First-principles data

formula; space group; case; method; remark; surface energy γ [J m⁻²]
Sn₃Rh₂(0001) surface; No. 194; -; r²SCAN; -; 0.78
NiSc(110) surface; No. 221; without spin polarization; r²SCAN; -; 1.45
Zn8Ge4Si4AsP15; P1; (-121) surface; r²SCAN; -; 0.96
MgGa2SnAs4; I-4; (102) surface; r2SCAN+rVV10; -; 0.80
AlSmSrO₄(001) surface; No. 107; -; r²SCAN; may be polar; 1.24
Al₃ZnHf₂(022̄1) surface; No. 166; -; r²SCAN; -; 1.92
platinum monoboride(0001) surface; No. 166; -; GGA-PBEsol; -; 2.41
AuZr₂(105) surface; No. 139; -; r²SCAN; -; 1.68